orthorhombic BeY₂O₄ in Pnma, No. 62 was studied in Boltzmann equation in the hybrid HSE06, where its off-diagonal share of the lattice thermal conductivity at room temperature in an HSE06 BTE calculation equals 12.74 %, its maximum-to-minimum directional phonon thermal conductivity ratio at room temperature from HSE06 equals 1.46, its phonon thermal conductivity κph at room temperature in the direction of poorest heat conduction, calculated with HSE06 equals 3.58 W/mK, its mean fractional phonon linewidth ⟨Γ/ω⟩ at room temperature from HSE06 equals 4.2 % and its average lattice thermal conductivity at room temperature from the Boltzmann transport equation (HSE06) equals 4.15 W/mK.

monoclinic SnAsN₃ in P2₁, No. 4 was studied in Boltzmann equation in the hybrid HSE06, where its off-diagonal share of the lattice thermal conductivity at room temperature in an HSE06 BTE calculation equals 0.88 %, its ratio of κL along the most conductive direction to that along the least conductive at room temperature (Boltzmann transport, HSE06) equals 1.24, its smallest principal value of the HSE06 BTE lattice thermal conductivity tensor at room temperature equals 9.74 W/mK, its average fractional linewidth Γ/ω at room temperature from the HSE06 phonon BTE equals 1.10 % and its average lattice thermal conductivity at room temperature (HSE06) equals 11.3 W/mK.

KAgHfTe3 in P21/m was studied in Boltzmann equation in the hybrid HSE06, where its off-diagonal share of the lattice thermal conductivity at room temperature in an HSE06 BTE calculation equals 12.13 %, its ratio of κL along the most conductive direction to that along the least conductive at room temperature (Boltzmann transport, HSE06) equals 4.38, its smallest principal value of the HSE06 BTE lattice thermal conductivity tensor at room temperature equals 0.31 W/mK, its average fractional linewidth Γ/ω at room temperature from the HSE06 phonon BTE equals 4.05 % and its average lattice thermal conductivity at room temperature (HSE06) equals 0.90 W/mK.

Within Boltzmann equation in the hybrid HSE06, double perovskite lanthanum zinc titanate is found to have an off-diagonal share of the lattice thermal conductivity at room temperature in an HSE06 BTE calculation of 16.41 %, a maximum-to-minimum directional phonon thermal conductivity ratio at room temperature from HSE06 of 1.34, a phonon thermal conductivity κph at room temperature in the direction of poorest heat conduction, calculated with HSE06 of 2.64 W/mK, a mean fractional phonon linewidth ⟨Γ/ω⟩ at room temperature from HSE06 of 3.9 % and an average lattice thermal conductivity at room temperature from the Boltzmann transport equation (HSE06) of 3.12 W/mK.

Within Boltzmann equation in the hybrid HSE06, orthorhombic HfCa₂O₄ in Pbam, No. 55 is found to have an off-diagonal share of the lattice thermal conductivity at room temperature in an HSE06 BTE calculation of 4.60 %, a ratio of κL along the most conductive direction to that along the least conductive at room temperature (Boltzmann transport, HSE06) of 2.40, a smallest principal value of the HSE06 BTE lattice thermal conductivity tensor at room temperature of 5.82 W/mK, a mean fractional phonon linewidth ⟨Γ/ω⟩ at room temperature from HSE06 of 2.0 % and an average lattice thermal conductivity at room temperature (HSE06) of 8.67 W/mK.

CaNiSi2O6 in C2/c was studied in Boltzmann equation in the hybrid HSE06, where its off-diagonal share of the lattice thermal conductivity at room temperature in an HSE06 BTE calculation equals 7.48 % and its average fractional linewidth Γ/ω at room temperature from the HSE06 phonon BTE equals 1.50 %.

Within Boltzmann equation in the hybrid HSE06, InAl(BO3)2 in R-3 is found to have an off-diagonal share of the lattice thermal conductivity at room temperature in an HSE06 BTE calculation of 2.00 %, a ratio of κL along the most conductive direction to that along the least conductive at room temperature (Boltzmann transport, HSE06) of 1.18, a smallest principal value of the HSE06 BTE lattice thermal conductivity tensor at room temperature of 15.84 W/mK, an average fractional linewidth Γ/ω at room temperature from the HSE06 phonon BTE of 0.80 % and an average lattice thermal conductivity at room temperature (HSE06) of 17.74 W/mK.

Within Boltzmann equation in the hybrid HSE06, rhombohedral ZnSnB₂O₆ in R3̄, No. 148 is found to have an off-diagonal share of the lattice thermal conductivity at room temperature in an HSE06 BTE calculation of 2.94 %, a ratio of κL along the most conductive direction to that along the least conductive at room temperature (Boltzmann transport, HSE06) of 1.39, a phonon thermal conductivity κph at room temperature in the direction of poorest heat conduction, calculated with HSE06 of 7.15 W/mK, an average fractional linewidth Γ/ω at room temperature from the HSE06 phonon BTE of 1.31 % and an average lattice thermal conductivity at room temperature from the Boltzmann transport equation (HSE06) of 8.99 W/mK.

Zn2Mn2Nb2O9 in P-3c1 was studied in Boltzmann equation in the hybrid HSE06, where its off-diagonal share of the lattice thermal conductivity at room temperature in an HSE06 BTE calculation equals 35.97 % and its average fractional linewidth Γ/ω at room temperature from the HSE06 phonon BTE equals 5.26 %.

Cs4IrO4 in C2/m was studied in Boltzmann equation in the hybrid HSE06, where its off-diagonal share of the lattice thermal conductivity at room temperature in an HSE06 BTE calculation equals 20.00 % and its average fractional linewidth Γ/ω at room temperature from the HSE06 phonon BTE equals 6.30 %.

CaAl2O4 in Fd-3m was studied in Boltzmann equation in the hybrid HSE06, where its off-diagonal share of the lattice thermal conductivity at room temperature in an HSE06 BTE calculation equals 13.13 %, its ratio of κL along the most conductive direction to that along the least conductive at room temperature (Boltzmann transport, HSE06) equals 1.00, its phonon thermal conductivity κph at room temperature in the direction of poorest heat conduction, calculated with HSE06 equals 8.44 W/mK, its average fractional linewidth Γ/ω at room temperature from the HSE06 phonon BTE equals 3.51 % and its average lattice thermal conductivity at room temperature from the Boltzmann transport equation (HSE06) equals 8.44 W/mK.

Within Boltzmann equation in the hybrid HSE06, ilmenite-type MnZnO₃ is found to have an off-diagonal share of the lattice thermal conductivity at room temperature in an HSE06 BTE calculation of 3.27 % and a mean fractional phonon linewidth ⟨Γ/ω⟩ at room temperature from HSE06 of 1.5 %.

Y6UO12 in R-3 was studied in Boltzmann equation in the hybrid HSE06, where its off-diagonal share of the lattice thermal conductivity at room temperature in an HSE06 BTE calculation equals 11.36 %, its ratio of κL along the most conductive direction to that along the least conductive at room temperature (Boltzmann transport, HSE06) equals 1.24, its smallest principal value of the HSE06 BTE lattice thermal conductivity tensor at room temperature equals 4.40 W/mK, its mean fractional phonon linewidth ⟨Γ/ω⟩ at room temperature from HSE06 equals 2.2 % and its average lattice thermal conductivity at room temperature from the Boltzmann transport equation (HSE06) equals 4.76 W/mK.

Within Boltzmann equation in the hybrid HSE06, FeCr2S4 in C2/m is found to have an off-diagonal share of the lattice thermal conductivity at room temperature in an HSE06 BTE calculation of 2.65 % and an average fractional linewidth Γ/ω at room temperature from the HSE06 phonon BTE of 1.44 %.

Gd3InO6 in R-3 was studied in Boltzmann equation in the hybrid HSE06, where its off-diagonal share of the lattice thermal conductivity at room temperature in an HSE06 BTE calculation equals 4.73 % and its mean fractional phonon linewidth ⟨Γ/ω⟩ at room temperature from HSE06 equals 1.9 %.

Within Boltzmann equation in the hybrid HSE06, wurtsalt ZnZrN2 in P3m1 is found to have an off-diagonal share of the lattice thermal conductivity at room temperature in an HSE06 BTE calculation of 2.48 %, a ratio of κL along the most conductive direction to that along the least conductive at room temperature (Boltzmann transport, HSE06) of 1.07, a smallest principal value of the HSE06 BTE lattice thermal conductivity tensor at room temperature of 8.87 W/mK, an average fractional linewidth Γ/ω at room temperature from the HSE06 phonon BTE of 2.99 % and an average lattice thermal conductivity at room temperature (HSE06) of 9.27 W/mK.

Within Boltzmann equation in the hybrid HSE06, orthorhombic zinc silicon nitride in Pna2₁, No. 33 is found to have an off-diagonal share of the lattice thermal conductivity at room temperature in an HSE06 BTE calculation of 0.41 %, a ratio of κL along the most conductive direction to that along the least conductive at room temperature (Boltzmann transport, HSE06) of 1.19, a smallest principal value of the HSE06 BTE lattice thermal conductivity tensor at room temperature of 51.24 W/mK, an average fractional linewidth Γ/ω at room temperature from the HSE06 phonon BTE of 0.73 % and an average lattice thermal conductivity at room temperature (HSE06) of 54.8 W/mK.

trigonal ScY₂N₃ in P3̄m1, No. 164 was studied in Boltzmann equation in the hybrid HSE06, where its off-diagonal share of the lattice thermal conductivity at room temperature in an HSE06 BTE calculation equals 3.78 %, its ratio of κL along the most conductive direction to that along the least conductive at room temperature (Boltzmann transport, HSE06) equals 1.06, its smallest principal value of the HSE06 BTE lattice thermal conductivity tensor at room temperature equals 12.04 W/mK, its average fractional linewidth Γ/ω at room temperature from the HSE06 phonon BTE equals 2.02 % and its average lattice thermal conductivity at room temperature (HSE06) equals 12.53 W/mK.

Within Boltzmann equation in the hybrid HSE06, monoclinic neodymium metaborate in C2/c, No. 15 is found to have an off-diagonal share of the lattice thermal conductivity at room temperature in an HSE06 BTE calculation of 8.69 %, a ratio of κL along the most conductive direction to that along the least conductive at room temperature (Boltzmann transport, HSE06) of 3.18, a smallest principal value of the HSE06 BTE lattice thermal conductivity tensor at room temperature of 2.77 W/mK, an average fractional linewidth Γ/ω at room temperature from the HSE06 phonon BTE of 1.82 % and an average lattice thermal conductivity at room temperature (HSE06) of 4.89 W/mK.

Within Boltzmann equation in the hybrid HSE06, K2NaAlP2 in Ibam is found to have an off-diagonal share of the lattice thermal conductivity at room temperature in an HSE06 BTE calculation of 6.34 %, a ratio of κL along the most conductive direction to that along the least conductive at room temperature (Boltzmann transport, HSE06) of 2.23, a smallest principal value of the HSE06 BTE lattice thermal conductivity tensor at room temperature of 1.58 W/mK, an average fractional linewidth Γ/ω at room temperature from the HSE06 phonon BTE of 2.04 % and an average lattice thermal conductivity at room temperature (HSE06) of 2.48 W/mK.

LiAlS2 in I-42d was studied in Boltzmann equation in the hybrid HSE06, where its off-diagonal share of the lattice thermal conductivity at room temperature in an HSE06 BTE calculation equals 1.02 %, its ratio of κL along the most conductive direction to that along the least conductive at room temperature (Boltzmann transport, HSE06) equals 1.37, its phonon thermal conductivity κph at room temperature in the direction of poorest heat conduction, calculated with HSE06 equals 18.44 W/mK, its average fractional linewidth Γ/ω at room temperature from the HSE06 phonon BTE equals 0.86 % and its average lattice thermal conductivity at room temperature from the Boltzmann transport equation (HSE06) equals 20.70 W/mK.

MgSn(BO3)2 in R-3 was studied in Boltzmann equation in the hybrid HSE06, where its off-diagonal share of the lattice thermal conductivity at room temperature in an HSE06 BTE calculation equals 1.80 %, its ratio of κL along the most conductive direction to that along the least conductive at room temperature (Boltzmann transport, HSE06) equals 1.49, its smallest principal value of the HSE06 BTE lattice thermal conductivity tensor at room temperature equals 10.73 W/mK, its average fractional linewidth Γ/ω at room temperature from the HSE06 phonon BTE equals 0.86 %, its average lattice thermal conductivity at room temperature from the Boltzmann transport equation (HSE06) equals 14.21 W/mK and its directionally averaged HSE06 κL at room temperature with 20 nm grains equals 5.01 W/mK.

Within Boltzmann equation in the hybrid HSE06, monoclinic MnCoSm₂O₆ in P2₁/c, No. 14 is found to have an off-diagonal share of the lattice thermal conductivity at room temperature in an HSE06 BTE calculation of 6.42 % and an average fractional linewidth Γ/ω at room temperature from the HSE06 phonon BTE of 2.04 %.

Experimentally, BP (zincblende, F-43m) has a thermal conductivity of 460 W/(m K). wurtzite boron phosphide was studied in Boltzmann equation in the hybrid HSE06, where its off-diagonal share of the lattice thermal conductivity at room temperature in an HSE06 BTE calculation equals 0.01 %, its ratio of κL along the most conductive direction to that along the least conductive at room temperature (Boltzmann transport, HSE06) equals 1.24, its smallest principal value of the HSE06 BTE lattice thermal conductivity tensor at room temperature equals 408.07 W/mK, its mean fractional phonon linewidth ⟨Γ/ω⟩ at room temperature from HSE06 equals 0.1 % and its average lattice thermal conductivity at room temperature (HSE06) equals 472.32 W/mK.